LuAgSn in P-62m
functional: r²SCAN
mean Bader charge (Lu): 1.58 e
mean Bader charge (Ag): -0.55 e
mean Bader charge (Sn): -1.03 e